Simulation summary

[r2SCAN+rVV10] F-43m BAs(111)A on Fd-3m Ge(111), fit 3: work of separation = 2.25 J/m², shortest distance across = 2.06 Å
[r2SCAN meta-GGA] Ni2HfSb in P63/mmc: density = 11.15 g/cm³, cohesive energy = 5.09 eV/atom, states at Fermi level = 0.66 per eV per atom
[r2SCAN+rVV10] hexagonal Zr(0001)/hexagonal MoS2(0001), coincidence cell 2: shortest distance across = 2.51 Å, interface dipole = -0.543 eV
[r2SCAN meta-GGA] Mn4FeGa in C2/m, No. 12: energy of formation = -0.11 eV/atom
[r2SCAN+rVV10 with HSE06 band edges] P-4m2 Si3Ge(110) [diamond structure (100)] on I4/mcm BaTe2(101): valence offset (film less substrate) = 0.173 eV, conduction offset (film less substrate) = -0.0821 eV
[r2SCAN+rVV10] β-Mn-type Mo3Al2C(100)/rock-salt MgO(100) (remark: this method failed a lab check: work of separation): work of separation = 1.61 J/m²
[r2SCAN+rVV10] P63/mmc SrIn2P2(0001) on P4/nmm LaOF(101): work of separation = 1.10 J/m², shortest distance across = 2.08 Å, interface dipole = 0.822 eV
[HSE06 + spin-orbit coupling] Al0.6875Ga0.3125As0.875P0.125–GaAs heterointerface on a (001) GaAs substrate: electron barrier from the first layer into the second = -0.197 eV, hole barrier from the first layer into the second = -0.447 eV, calculated first layer's gap = 1.95 eV, calculated second layer's gap = 1.30 eV
[r2SCAN+rVV10] tetragonal HgI2(001)/hexagonal MoSe2(0001): work of separation = 0.215 J/m², shortest distance across = 3.63 Å, interface dipole = -0.0164 eV
[r2SCAN meta-GGA] Zr6ZnTl in P4/mmm: net moment = 0.00 μB/atom
[r2SCAN+rVV10] zirconium tin carbide MAX phase: bulk modulus = 141 GPa
[r2SCAN with hybrid band edges] Nb0.9Zr0.1O2.45/4H-SiC interface (remark: a learned potential made the glass): hole barrier = 2.40 eV